With r2SCAN+rVV10, we obtain for ZrMnSe4 (P2/m) a 3d orbital population per Mn atom (occupied states) of 5.3, a manganese 3d band centre (filled states only, Fermi level at zero) of -3.76 eV, a 4d orbital population per Zr atom (occupied states) of 2.7, a 4p orbital population per Se atom (occupied states) of 4.5 and a selenium 4p band centre (filled states only, Fermi level at zero) of -2.99 eV.
With r²SCAN, we obtain for Sc4GaC2Bi (P-6m2) a 3d orbital population per Sc atom (occupied states) of 1.7, a 4s orbital population per Ga atom (occupied states) of 1.4, a gallium 4s band centre (filled states only, Fermi level at zero) of -5.48 eV, a 4p orbital population per Ga atom (occupied states) of 2.3, a gallium 4p band centre (filled states only, Fermi level at zero) of -1.51 eV and a 2p orbital population per C atom (occupied states) of 3.5.